DFT results

Calculations on PtLaN (space group No. 131) with PBEsol yield a calculated band gap of 0.00 eV.
Calculations on germanium dioxide (GeO2) (space group No. 15) with HSE06 yield a calculated band gap of 5.40 eV. When GeO2 (rutile, P42/mnm) is measured, the band gap is 4.68 eV.
Calculations on ordered In0.25Al0.5Ga0.25Te0.25Se0.75 (space group No. 8) with HSE06+D3(BJ) yield a hole conductivity effective mass (directional harmonic mean) of 0.333 mₑ, a G_Hill of 19.16 GPa, a Hill-averaged Young's modulus of 48.05 GPa, a highest Γ-point phonon frequency of the simulation cell of 388.9 cm^-1, a ΔE_mix vs. Cm InGa3TeSe3 and Cm InAl3TeSe3 of -11.99 meV per atom and a Voigt-Reuss-Hill Poisson ratio ν_VRH of 0.254.
With PBEsol, we obtain for In2Zr4BN (space group No. 164) (remark: without LO-TO splitting) an ω_max(Γ) of 566 cm^-1.
With MS0, we obtain for RhPtZnCd (space group Pmmm) a cell volume per atom of 15.0 Å3/atom.
With rVV10, we obtain for TaHf2Se3Te3 (space group No. 156) (remark: without LO-TO splitting) an ω_max(Γ) of 213 cm^-1.
Calculations on zinc silicon nitride (ZnSiN2) (space group No. 122) (at a pressure of 5 GPa) with PBEsol yield a cell volume per atom of 10.0 Å3/atom.
Calculations on NiAlPr2O6 (space group No. 148) with HSE12s (remark: doubtful: the run may have ended in a false, metastable or unconverged electronic or spin state) yield a calculated band gap of 0.00 eV.
Calculations on Li2AuPSe4 (space group No. 121) with r²SCAN yield a hole conductivity effective mass (directional harmonic mean) of 0.981 mₑ and a highest Γ-point phonon frequency of the simulation cell of 416.4 cm^-1.
With MACE-MPA-0 (machine-learned potential), we obtain for MgCdHgZnTe4 (space group Pm) a cell volume per atom of 34.5 Å3/atom.
Calculations on Zn2SbBr (space group No. 115) with TASK yield an electron effective mass m* of 0.25 mₑ.
Calculations on ScMg6Ca (space group No. 187) with PBEsol yield an incompressibility of 38 GPa.
With PBEsol, we obtain for ordered Fr3SeI0.5Br0.5 (space group No. 187) (+2% equibiaxial strain in (0001), other strain components zero) (remark: without LO-TO splitting) an ω_max(Γ) of 137 cm^-1.
With HSE06, we obtain for Gd6TeO12 (space group No. 148) an E_form of -3.12 eV atom⁻¹.
Calculations on Au4Nb (space group No. 87) with LDA yield a cell volume per atom of 16.6 Å3/atom.
Calculations on Al4In3P4Sb3 (space group No. 160) with r²SCAN yield a lattice constant a of 4.176 Å, a lattice constant c of 72.97 Å, a ρ of 4.257 g/cc and a nearest-neighbor distance averaged over all atoms of 2.524 Å.